Computed values

crystal & symmetry & case & functional & remark & magnetic moment [Bohr magnetons per atom] & observed \\
\hline
Pt$_6$MnTa & P4/mmm & - & PBEsol & - & 0.59 & - \\
Ru2Ir4CoCu intermetallic & C222 & - & HSE06 & - & 0.61 & - \\
AmOI & - & two-dimensional (2D) nanosheet & r²SCAN & - & 2.00 & - \\
ZrV$_2$S$_4$Te$_2$ & P$\bar{3}$m1 & - & PBEsol+SOC & - & 0.25 & - \\
GaCoRuTa & F$\bar{4}$3m & (111) in-plane biaxial strain of +1% & PBEsol & - & 0.24 & - \\
MnCuNaSe$_2$ & Cm & (001) in-plane biaxial strain of +1.6% & PBEsol & - & 0.00 & - \\
ZrMoSe2Te2 & P2/m & - & HSE06 & - & 0.30 & - \\
LuCu6N8 & Fm-3m & - & PBEsol+SOC & doubtful: the run may have ended in a false, metastable or unconverged electronic or spin state & 0.00 & - \\
Al$_3$Ni$_2$Cr & P4/mmm & ε$_{biax}$ = +2% in the (001) plane, all other strains zero & r²SCAN & not the ground state & 0.00 & - \\
RhCrAs & P$\bar{6}$2m & FM configuration & LDA & - & 0.76 & - \\
CrRh2Pb & I4/mmm & on the lattice of CrRh2Sn & MS0 & - & 0.00 & - \\
Mn$_6$LuSe$_8$ & Fm$\bar{3}$m & uniaxially strained by +2% along [111] & HSE06 & not the ground state & 1.93 & - \\
HgMn2GeO6 & R3 & - & M06-SX & - & 0.20 & - \\
Cu$_3$Pt$_2$Co$_2$ & C2/m & (001) in-plane biaxial strain of -0.75% & HSE06 & - & 0.69 & - \\
Re$_2$V & Fd$\bar{3}$m & - & BLYP & - & 0.48 & - \\
Ga$_2$CuIr$_2$CrTi$_2$ & P$\bar{4}$m2 & uniaxially strained by +1.5% along [100] & PBEsol & - & 0.15 & - \\
Cd$_2$Pt$_3$Fe & P4/mmm & - & WC & - & 0.60 & - \\
Pt$_2$Co$_4$Fe$_2$Mn & P3m1 & - & HSE06 & - & 2.05 & - \\
Ni$_2$CoMn & Pmmm & ε$_{biax}$ = +1.5% in the (001) plane, all other strains zero & r2SCAN+rVV10 & - & 0.00 & - \\
C$_{12}$H$_{12}$Br$_2$Cl$_2$CuN$_2$ & P$\bar{1}$ & (001) in-plane biaxial strain of +1.5% & LDA & - & 0.03 & - \\
Cu$_7$Nb & Fm$\bar{3}$m & - & r²SCAN & - & 0.24 & - \\
Sn$_2$Mn$_2$U & I4/mmm & - & r²SCAN & not the ground state & 2.17 & - \\
Ni$_3$CoSe$_2$S$_2$ & Cmm2 & - & MS1 & - & 0.15 & - \\
Ni$_5$Zn & R32 & - & PBEsol & - & 0.33 & - \\
FeCo$_2$Si & Pm$\bar{3}$m & - & BEEF-vdW & - & 1.25 & FeCo2Si (full Heusler, Fm-3m): saturation moment per atom 1.48 μB \\
PtNi7 & Cmmm & +2.4% biaxial strain in the (001) plane & TM & - & 0.64 & - \\
karelianite (vanadium trioxide) & - & [0001]–[11$\bar{2}$0] shear strain: +3.38% & PBEsol & - & 0.44 & - \\
MgV2O5 & Cmcm & +2.4% uniaxial strain along [001] & r²SCAN & - & 0.25 & - \\
PbMn$_2$ & P$\bar{6}$2m & - & PBEsol & - & 2.16 & - \\
Al$_4$FeCr$_3$ & P4/mmm & - & r²SCAN & not the ground state & 1.31 & - \\
IrRbSbO$_6$ & P312 & [11$\bar{2}$0]–[0001] shear strain: +1.8% & N12 & - & 0.30 & - \\
β-oxygen (O) & - & - & r2SCAN+D3(BJ) & - & 1.00 & - \\